{"compound": "alpha-aluminium oxide", "system": "Ga_Al–Zr_Al, charge 0, spin 1/2, about C1 symmetry, nucleus: O with 2 Al at 1.82 to 1.86 Å, 1 Ga at 2.07 Å and 1 Zr at 2.19 Å, 2.19 Å from the atom with the most spin", "method": "HSE06", "remark": "this charge is never the stable one", "principal ¹⁷O hyperfine value (smallest in size) [MHz]": -3.57, "principal ¹⁷O hyperfine value (middle in size) [MHz]": -3.90, "principal ¹⁷O hyperfine value (largest in size) [MHz]": -14.9, "core-polarization part of the isotropic ¹⁷O hyperfine coupling [MHz]": 1.81}
{"compound": "adsorbate-free Cu (110) facet", "system": "surface Cu atom (bonded to H and 7 Cu; level with the adsorbate-free surface's top heavy atom; one of 2 alike) beside the adsorbed product of the step H2 → H* + H* (H2 dissociates at a bond to H), coverage = 0.93/nm2", "method": "r2SCAN on r2SCAN+rVV10 geometries", "remark": "the product may have lower forms", "Bader charge of Cu (ground state) [e]": 0.11, "Bader charge of Cu (with the core hole, counting its charge) [e]": 0.58}
{"compound": "germanium", "space_group": "Fd-3m, No. 227", "system": "ordered alloy with phosphorus at a site fraction x = 1/16 on the germanium sublattice, neutral Ge15P supercell, space group R3m, uniaxial tension along [111], all other stress components relaxed", "method": "r²SCAN", "transverse strain (along [1-10], at 15% tensile strain) [%]": -1.9, "transverse strain (along [1-10], at 17.5% tensile strain) [%]": -2.1, "transverse strain (along [1-10], at 20% tensile strain) [%]": -2.2}
{"compound": "amorphous Ga-Zn-O with Ga:Zn = 1:1", "system": "O atom (bonded to 2 Ga and 1 Zn; 3.47 Å from the defect) at interstitial H (charge +1; as a hydroxyl; nearest metals Ga at 2.4 Å, Zn at 2.6 Å, Ga at 2.7 Å, Zn at 2.9 Å and Ga at 3.1 Å)", "method": "r²SCAN", "remark": "such values missed their lab check; a learned potential made the glass", "quadrupole coupling C_Q of ¹⁷O [MHz]": 4.54, "field-gradient asymmetry η": 0.75}
{"compound": "adsorbate-free Rh (111) facet", "system": "In atom (bonded to 3 Cl, and to 3 Rh of the surface) of intact adsorbed InCl3, coverage = 1.01/nm2", "method": "r2SCAN ΔSCF on r2SCAN+rVV10 geometries", "remark": "not checked against measurements; at best metastable, as a reacted form is lower", "core-level In 3d5/2 binding-energy shift (relative to In bonded to 3 Cl in gaseous InCl3, after adding the adsorbate-free surface's work function) [eV]": -4.18, "initial-state part of the In 3d5/2 shift (relative to In bonded to 3 Cl in gaseous InCl3, after adding the adsorbate-free surface's work function) [eV]": -0.73, "final-state (screening) part of the In 3d5/2 shift (relative to In bonded to 3 Cl in gaseous InCl3, after adding the adsorbate-free surface's work function) [eV]": -3.45}
{"compound": "amorphous In-Ga-O with In:Ga = 1:2", "system": "O atom (bonded to 1 In and 2 Ga; 2.68 Å from the defect) at interstitial H (charge +1; as a hydroxyl; nearest metals Ga at 2.4 Å, Ga at 2.5 Å, In at 2.5 Å, Ga at 2.6 Å and In at 2.8 Å)", "method": "HSE06 on r2SCAN geometries", "remark": "such values missed their lab check; a learned potential made the glass", "quadrupole coupling C_Q of ¹⁷O [MHz]": 5.78}
{"compound": "the aqueous equilibrium [Pt(SO4)(H2O)3] + SO4²⁻ ⇌ [Pt(SO4)2(H2O)2]²⁻ + H2O", "system": "ligand, in any protonation state: sulfate", "method": "PBE0-D3(BJ)/SMD//B3LYP-D4 with no outer waters", "remark": "the same calculation in ωB97M-V/SMD missed its lab check; the method's mean absolute error on like measurements is 10.0 log units", "log10 of the binding constant at 25 °C": 11.4}
{"compound": "h-boron nitride", "space_group": "P63/mmc, No. 194", "system": "Be_B–v_N, at the measured lattice, charge +1, spin 1/2, about Cs symmetry, nucleus: B with 2 N at 1.38 Å, with the most spin, mean of 2 alike", "method": "HSE06", "remark": "this charge is never the stable one; in a test radical the isotropic part was over 25% off the all-electron value", "principal ¹¹B hyperfine value (smallest in size) [MHz]": 73.2, "principal ¹¹B hyperfine value (middle in size) [MHz]": 75.9, "principal ¹¹B hyperfine value (largest in size) [MHz]": 128, "core-polarization part of the isotropic ¹¹B hyperfine coupling [MHz]": -21.0}
{"compound": "low-cristobalite SiO2(101) (single-silanol coverage: 4.9 nm⁻²)", "system": "band of the bend of OH bonded to Si (mixed with the Si-O stretch of OH bonded to Si; motion of the slab's own bonds; 2 modes per cell) at the reacting site before the step O-H* + MoCl5 → O-MoCl4* + HCl, cell area 1.6 nm²", "method": "PBEsol", "remark": "not checked against measurements; rough, from few k-points", "infrared intensity (per cell, summed over both in-plane directions) [km/mol]": 210}
{"compound": "perovskite SrZrO3 with 1 Ca substituting for Zr and 1 O vacancy per 8 formula units", "system": "most stable configuration found, fully relaxed, P1 symmetry, pseudocubic a ≤ b ≤ c, clamped single-domain values at 0 K", "method": "LDA", "remark": "the same calculation in r2SCAN+rVV10 missed its lab check; a very soft mode makes the permittivity uncertain along one axis; the cell is polar, so this may be a frozen ferroelectric's response", "mean static permittivity": 35.8, "static permittivity along a": 42.0, "static permittivity along b": 35.8, "static permittivity along c": 29.5}
{"compound": "substitutional Ga at a top-layer Al site of the Al-terminated NiAl(100) surface", "method": "r2SCAN+rVV10 on rescaled rev-vdW-DF2 geometries", "remark": "the same calculation in rev-vdW-DF2 missed its lab check on pure metals", "segregation energy (from the like site 5.7 Å deep, negative if this site is favored) [eV]": -0.38}
{"compound": "amorphous In-Zn-O with In:Zn = 1:2", "system": "O atom (neighbours In at 2.14 Å (which has 5 O), In at 2.14 Å (6 O), In at 2.16 Å (6 O); 2.52 Å from the defect) at interstitial H (charge -1; as H on metal; nearest metals Zn at 1.6 Å, In at 2.2 Å, Zn at 2.4 Å, In at 3.1 Å and Zn at 3.1 Å)", "method": "r²SCAN", "remark": "not checked against measurements; a learned potential made the glass; usually not the lowest form at this charge; without the cell's charged background, about 0.2 eV higher per unit of positive charge; with the core hole its sign may differ", "initial-state O 1s binding-energy shift (relative to its element's mean in the defect-free film) [eV]": -0.55, "initial-state O 1s binding-energy shift (relative to the same atom without the defect) [eV]": -0.76}